Computed values

compound	system	method	remark	result
the aqueous cleavage of the Ge-O bond of Ge(OH)F2-OSiH3 (a cluster model of SiGe's oxide) by OH⁻	3 further explicit waters, etchant at 1 mol/L, associative path	ωB97M-V/SMD//B3LYP-D4	this method missed its lab check	G(INT3, adduct) − G(separated reactants) at 25 °C -76.3 kJ mol⁻¹; ΔG_TS4 relative to the sum of the isolated reactants (transfer of 2 H, T = 25 °C) -41.9 kJ mol⁻¹; ΔG(separated reactants → adduct Int4) at 25 °C -62.2 kJ mol⁻¹; free energy of TS5 (Ge-O bond breaking) at 25 °C with respect to the separated reactants -60.0 kJ mol⁻¹; Gibbs free energy of the product complex relative to the separated reactants at 25 °C -91.3 kJ mol⁻¹
H3PO4-mediated Si–N bond scission by water at the Si(NH2)2-NH unit of the Si(NH2)2NH(SiH2NH)3 ring (silicon nitride cluster model, aqueous phase)	with 3 extra explicit water molecules and 1 M etchant, via an associative route	LC-ωPBE-D3(BJ)/SMD//B3LYP-D4	this method missed its lab check	G(INT3, adduct) − G(separated reactants) at 25 °C -32.7 kJ mol⁻¹; ΔG(separated reactants → adduct Int4) at 25 °C -39.2 kJ mol⁻¹; free energy of TS5 (Si-O bond breaking) at 25 °C with respect to the separated reactants -4.6 kJ mol⁻¹; relative free energy ΔG of the adduct IM5 at 25 °C (separated reactants taken as zero) -60.8 kJ mol⁻¹; ΔG of the sixth saddle point relative to separated reactants, transfer of H, 25 °C -40.4 kJ mol⁻¹; G_rel of intermediate 6 (adduct, 25 °C, zero at isolated reactants) -47.2 kJ mol⁻¹